| Formula | Symmetry | Functional | Result |
|---|---|---|---|
| Be2RbF5 | P31m | r²SCAN | crystal density 3.05 g/cc; formation energy with respect to competing phases 14 meV atom⁻¹; cohesive energy 5.01 eV/atom |
| Pt3PdS4 | Cmmm | r²SCAN+rVV10 | atomic volume 18.5 Å³/atom |
| HgMgPO4 | P-1 | HSE | calculated smallest direct band-gap energy E_g,dir 4.21 eV |
| Heusler InPd2Lu | Fm-3m | r²SCAN | formation energy -0.89 eV/atom |
| FeCuLa2O6 | I4/m | r²SCAN+U | electron density-of-states effective mass 1.89 m0; minimum energy separation to the next conduction band for states near the CBM 1.32 eV; lightest principal electron mass 1.00 m0; maximum directional electron effective mass 1.41 m0; splitting between the lowest and next conduction bands at the conduction band minimum 1.60 eV; density of states effective mass of holes m_dh 1.99 m0 |
| α-mercurous molybdate | C2/c | r²SCAN+rVV10 | atomic volume 16.1 Å³/atom |
| cotunnite-type strontium hydride | Pnma | r²SCAN+rVV10 | calculated energy band gap 3.59 eV |
| InCsSiS4 | C2 | r²SCAN+rVV10 | shear modulus 8.3 GPa; elastic modulus (E) 18.1 GPa |
| LuOAt | P21/m | r²SCAN+D4 | atomic volume 28.1 Å³/atom |
| PbYH2 | P63/mmc | r²SCAN | calculated energy band gap 0.00 eV |
| NiP4 | I41/a | HSE | HSE06 band gap 0.44 eV |
| NbO(PO4) | P4/n | Boltzmann equation in r²SCAN | wave-like tunneling fraction of the lattice thermal conductivity at 600 K from the Boltzmann transport equation with r2SCAN 9 %; r²SCAN-calculated mean κ_ph at 600 K 4.7 W m⁻¹ K⁻¹; ratio of κ_L in the most conductive direction to that in the least conductive at 600 K (Boltzmann transport, r²SCAN) 1.51; smallest principal value of the lattice thermal conductivity tensor at 600 K from the Boltzmann transport equation with r²SCAN 3.52 W m⁻¹ K⁻¹; mean relative phonon linewidth at 600 K (BTE, r2SCAN) 3.2 % |
| ZnCaSi | P63/mmc | r²SCAN | electrical resistivity due to phonon scattering at 300 K in the direction of highest conductivity, calculated with r²SCAN 67.25 uOhm cm; r2SCAN electrical resistivity anisotropy ratio (max/min) 1.88; electrical resistivity due to phonon scattering at 77 K, calculated with Ziman's formula and the r2SCAN functional 10.64 uOhm cm; temperature coefficient of resistivity (TCR) due to electron-phonon scattering at 300 K, calculated with r2SCAN 0.37 % per K; Drude relaxation time at 300 K (r2SCAN) 27.3 fs; r2SCAN plasma frequency 1.50 eV |
| 1T-TiSeS | P3m1 | r²SCAN+rVV10 | net magnetization 0.00 μ_B/atom |
| TlAg2Ba | Pmma | r²SCAN | net magnetization 0.00 μ_B/atom |
| RbLiCl2 | P4/nmm | r²SCAN+rVV10 | formation energy -2.20 eV/atom |
| cobalt monosilicide | P-62m | GGA-PBEsol | line resistivity at 8 nm linewidth and 300 K (square cross-section) 3.7 uOhm cm |
| FeAgSe2 | Pna21 | r²SCAN+rVV10 | crystal density 5.64 g/cc; cohesive energy 3.65 eV/atom |
| Na2CsSb | Fm-3m | r²SCAN+rVV10 | net magnetization 0.00 μ_B/atom |
| rhenium monosilicide | P213 | GGA-PBEsol | intrinsic (phonon-limited) resistivity along the easy transport direction at 300 K 61.33 uOhm cm; electrical resistivity anisotropy ratio (max/min) 1.00; resistivity due to phonon scattering at 77 K, calculated with Ziman's formula 10.08 uOhm cm; phonon-limited (1/ρ)(dρ/dT) at T = 300 K 0.37 % per K; electron mean free time in the Drude model at 300 K 6.2 fs; ħω_p (PBEsol) 3.60 eV |
| LaKGe4 | P-3m1 | phonons alone in PBEsol, at 300 K | electronic mean free path ℓ at T = 300 K 22.8 nm |
| Be2PN3 | Imm2 | r²SCAN | atomic volume 7.8 Å³/atom |
| Y2O2Se | I4/mmm | PBE0 | E_g (PBE0) 3.66 eV |
| Co3ScO6 | C2/m | r²SCAN, of the electrons alone, at long wavelengths | refractive index n 2.561; birefringence magnitude 0.460 |